| formula | space group | system | functional | density of states within about 0.2 eV of the Fermi level [states/eV per atom] |
|---|---|---|---|---|
| ordered PbGe0.5Si2.5 | Cm, No. 8 | -3% uniaxial strain along [010], other dimensions held | r2SCAN+rVV10 | 0.073 |
| Pd6Ge2Si | P-6 | - | DFT (PBE) | 0.211 |